Calculations on Cd4Te3Se (Pm-3m) with PET-OMat-S (machine-learned potential) (remark: doubtful: the cell and its end members may not have kept one structure) yield an energy of mixing from CdTe and CdSe in the Fm-3m structure of 22.76 meV/atom.